DFT results

## CsTlZn2Sb2 in No. 164
TASK results
calculated smallest direct gap: 1.097 eV

## AlGaMgO4 in No. 160
LDA results
calculated smallest direct gap: 2.970 eV

## rock-salt quicklime in No. 225, -2.4% uniaxial strain along [110]
PBE0 results
calculated smallest direct gap: 6.400 eV
observed: unstrained CaO (NaCl type, Fm-3m): smallest direct gap = 6.88 eV (single crystal, 2 K, direct gap at X point)

## ordered MgTe0.2Se0.8 in No. 71
GW (G0W0@r²SCAN) results
calculated smallest direct gap: 2.092 eV